Simulation summary

compound  space group  method  remark  result
YAgPd6O8  Pm-3  HSE06  -  calculated minimum direct energy gap 0.52 eV; calculated Eg^SOC 0.44 eV; calculated smallest direct gap including spin–orbit coupling (SOC) 0.44 eV
Np2LiRbSe4  Cmcm, #63  HSE06  -  calculated minimum direct energy gap 1.03 eV
Sr2FeMoO6  P21/c  HSE06  -  calculated minimum direct energy gap 0.52 eV
RbPSeS2  Immm, #71  HSE06  -  calculated minimum direct energy gap 2.34 eV; calculated Eg^SOC 2.30 eV
Hf2CoRhAs2  Pm  HSE06  -  calculated minimum direct energy gap 1.51 eV; calculated Eg^SOC 1.34 eV; calculated smallest direct gap including spin–orbit coupling (SOC) 1.50 eV
OsIrBaO6  Imma, #74  HSE06  -  calculated minimum direct energy gap 0.28 eV
MgTe6O13  R-3, #148  HSE06  -  calculated minimum direct energy gap 4.36 eV; calculated Eg^SOC 4.20 eV; calculated smallest direct gap including spin–orbit coupling (SOC) 4.27 eV
MoZr2Ba3O9  C2/m, #12  HSE06  -  calculated minimum direct energy gap 1.18 eV
V2TiLiO6  P1, #1  r2SCAN+U  -  calculated minimum direct energy gap 0.95 eV
Sc3SeBr4Cl3  P3m1, #156  HSE06  -  calculated minimum direct energy gap 3.69 eV; calculated Eg^SOC 3.53 eV; calculated smallest direct gap including spin–orbit coupling (SOC) 3.53 eV
ZrPtGe  F-43m  HSE06  -  calculated minimum direct energy gap 2.46 eV; calculated Eg^SOC 1.43 eV; calculated smallest direct gap including spin–orbit coupling (SOC) 2.42 eV
(C6H8N4)I2  C2/m  HSE06  -  calculated minimum direct energy gap 3.83 eV; calculated Eg^SOC 3.53 eV; calculated smallest direct gap including spin–orbit coupling (SOC) 3.59 eV
Li2CrF6  P21/c  HSE06  -  calculated minimum direct energy gap 3.15 eV
RaLaNiRuO6  I-4  HSE06  -  calculated minimum direct energy gap 2.54 eV
KMnP2Se7  P1  HSE06  -  calculated minimum direct energy gap 0.57 eV
W2ErLiO8  P2/c, #13  HSE06  4f levels left out  calculated minimum direct energy gap 5.24 eV; calculated Eg^SOC 5.06 eV; calculated smallest direct gap including spin–orbit coupling (SOC) 5.20 eV
BiKrF7  P21/c, #14  r2SCAN+rVV10  -  calculated minimum direct energy gap 3.25 eV; calculated Eg^SOC 3.25 eV
MgTlNaCl6  P-31c, #163  HSE06  -  calculated minimum direct energy gap 3.74 eV; calculated Eg^SOC 3.74 eV; calculated smallest direct gap including spin–orbit coupling (SOC) 3.74 eV
Bi2(SeO3)3  P21/c  HSE06  -  calculated minimum direct energy gap 4.87 eV; calculated Eg^SOC 4.05 eV
CePb2CsCl8  P2/m, #10  r2SCAN+U  -  calculated minimum direct energy gap 2.10 eV; calculated Eg^SOC 1.88 eV
PuAgBa2O6  I4/m, #87  HSE06  -  calculated minimum direct energy gap 2.21 eV
barium hafnium sulfide  Pnma, #62  GW (G0W0@r2SCAN)  -  calculated minimum direct energy gap 2.44 eV; quasiparticle weight at the valence band maximum 0.76; quasiparticle weight at the conduction band minimum 0.78; calculated Eg^SOC 2.34 eV; calculated smallest direct gap including spin–orbit coupling (SOC) 2.34 eV
NpK2I4Cl2  C2/m, #12  HSE06  -  calculated minimum direct energy gap 2.35 eV
LuAgS2O8  P21/m, #11  HSE06  -  calculated minimum direct energy gap 5.67 eV; calculated Eg^SOC 5.03 eV